First-principles data

We ran PBEsol on the (111) surface of CaF2-type NiSi2 (6.2 Å thick film) and found that its surface energy is 1.26 J/m2.